Calculated properties

We ran r²SCAN+rVV10 on an InGaSb2(112) (P-4m2) [zincblende (110)]/Sc2S3(001) (Fddd) stack and found that its work of separation is 0.388 J m-2, its shortest distance across the interface is 2.68 Å and its interface dipole Δ is -0.0524 eV.